## Ge(001) covered by Tl
DFT (r2SCAN) results
γ<sub>int</sub>: 0.676 J/m^2

## Be on Ga2AsSb(110)
DFT (r2SCAN) results
γ<sub>int</sub>: 1.60 J/m^2